First-principles data

## Ta₄SiC₂ [Cmcm], neutral Hᵢ, supercell of 42 atoms
r2SCAN results
electronic DOS in a window of about ±0.4 eV centered on the Fermi energy: 0.353 states/eV per atom

## OsOCl₂ [Immm], two-dimensional crystal, 2-layer-thick film
HSE06+D3(BJ) results
computed energy band gap: 0.0 eV

## Be2ZnHgS4 [Pm]
sX-LDA results
electron effective mass: 0.28 mₑ

## KCuS [P6₃/mmc], neutral Cu_{S}, supercell of 24 atoms
HSE06 results
computed maximum bandgap in the neighbourhood of the Fermi energy: 0.865 eV
computed E_gap (HOMO-LUMO): 0.000 eV

## Mg2HgZnSe4 [I-42m]
PET-OMat-S+D3(BJ) (machine-learned potential) results
volume per atom: 26 Å^3/atom

## YHfNi2Al4 [Amm2], neutral Al-on-Ni antisite (next to 6 Al and 3 Hf), 32-atom cell
HSE06 results
electronic DOS in a window of about ±0.4 eV centered on the Fermi energy: 0.262 states/eV per atom

## CaCo₂Si₂ [I4/mmm]
MVS results
electronic DOS in a window of about ±0.2 eV centered on the Fermi energy: 0.428 states/eV per atom

## Hf₂Se₃ [P2₁/m], (010) facet, 3.7 Å thick film
HSE06 results
remark: doubtful: it includes the strain energy of another functional's geometry
surface energy per unit area: 0.6 J/m^2

## Cd₅Zn₂S₇ [P1], Hg_{Cd} (site 5 of 5), 1-in-10 replacement
WC results
remark: doubtful: it includes the strain energy of another functional's geometry
ΔE_sub: 0.9 eV

## Ti₅VRh₆ [Immm], (001) facet, 18.1 Å thick film
BEEF-vdW results
electronic DOS in a window of about ±0.2 eV centered on the Fermi energy: 0.851 states/eV per atom

## ordered In₀.₅Al₀.₅P [Cm], Ge_{P} (site 1 of 6), 1-in-18 replacement
HSE06 results
computed maximum bandgap in the neighbourhood of the Fermi energy: 1.502 eV
computed E_gap (HOMO-LUMO): 0.000 eV
measured: In0.5Al0.5P (alloy, F-43m): smallest direct gap 2.61 eV (film, 6e+17 carriers per cm³, p-type cladding layer in laser structure, photoreflectance)

## Nb₃Co [Pm-3n], neutral Nb_{Co}, supercell of 32 atoms
PBEsol results
electronic DOS in a window of about ±0.4 eV centered on the Fermi energy: 1.032 states/eV per atom